First-principles data

We ran SCAN+rVV10 on neutral Al_i in AlIn3P2As2 (space group P3m1) (32-atom simulation cell, with respect to the elemental phases) (remark: doubtful: it includes the strain energy of another functional's geometry) and found that its formation energy is 2.33 eV. When GaZn2Ca3 (space group P4/mmm) is calculated with DFT-PBEsol (remark: without LO-TO splitting), the highest zone-center phonon is 180 cm⁻¹. When Si11Ge (space group C2) is calculated with PET-OMAD-S (machine-learned potential), the shear modulus (Hill average) is 49.02 GPa, the Young's modulus (Hill average) is 120.1 GPa, the highest zone-centre vibration of the computed cell is 497.9 cm⁻¹, the Poisson's ratio (Hill average) is 0.225, the Vickers hardness (empirical estimate) is 7.403 GPa and the longitudinal speed of sound in a polycrystal is 6.812 km/s. When Pb_Bi in Zr2BiNaO6 (space group R3) (1-in-4 replacement) is calculated with DD-PBE0, the calculated widest gap near the Fermi level is 2.784 eV, the calculated gap between filled and empty levels is 1.555 eV, the net spin moment of the cell is 1 μB and the largest spin moment on one atom is 0.203 μB. We ran OFR2 on CdSr2O3 (space group Immm) (remark: doubtful) and found that its hole mass (harmonic mean over directions) is 1.166 m_e. We ran HISS on SnGa2CaO6 (space group R-3) and found that its elastic constant C44 is 39.17 GPa, its highest zone-centre vibration of the computed cell is 654.1 cm⁻¹, its Poisson's ratio (Hill average) is 0.279, its longitudinal speed of sound in a polycrystal is 6.496 km/s, its transverse speed of sound in a polycrystal is 3.594 km/s and its elastic Debye temperature is 510.5 K. We ran DFT-HSE06 on PtB (space group Fmmm) and found that its calculated band gap is 0.00 eV. We ran DFT-HSE06 on ilmenite SnCdO3 (space group R-3) and found that its calculated widest gap near the Fermi level is 2.791 eV and its calculated gap between filled and empty levels is 2.791 eV. In the lab, SnCdO3 (R-3) shows a band gap of 3.07 eV (ilmenite). When a neutral In-on-Sn antisite in Rh6In3B2Sn2 (space group P-62m) (26-atom cell, from the pure elements) is calculated with r2SCAN+SOC (remark: doubtful: it includes the strain energy of another functional's geometry), the formation energy is 0.21 eV. We ran WC on WRh2Cu (space group I4/mmm) (remark: doubtful: it includes the strain energy of another functional's geometry) and found that its formation energy is -0.14 eV per atom. When the Cu2AgMg (100) surface (space group I4/mmm) (7.7 Å thin film) is calculated with DFT (LDA) (remark: doubtful: it includes the strain energy of another functional's geometry), the surface energy is 1.53 J/m². When the Ni5Co4 (100) surface (space group I4/mmm) (7.4 Å thin film) is calculated with DFT-PBEsol, the magnetic moment is 1.13 μB per atom. We ran HSE12s on Ga4Ir2Sr3 (space group C2/m) and found that its density of states within about 0.2 eV of the Fermi level is 0.495 states/eV per atom. We ran DFT-HSE06 on a neutral Si vacancy (8-fold site) in Sc3Si5 (space group P1) (32-atom cell) and found that its density of states within about 0.4 eV of the Fermi level is 0.297 states/eV per atom. We ran BEEF-vdW on neutral v_Co in AgCoRu6 (space group P4/mmm) (32-atom simulation cell, with respect to the elemental phases) (remark: doubtful: it includes the strain energy of another functional's geometry) and found that its formation energy is 2.71 eV. We ran DFT-HSE06 on Rh_Zn in spinel Ga2ZnO4 (space group Fd-3m) (12.5% Rh-doped) and found that its calculated widest gap near the Fermi level is 3.039 eV, its calculated gap between filled and empty levels is 3.039 eV, its net spin moment of the cell is 3 μB and its largest spin moment on one atom is 2.082 μB.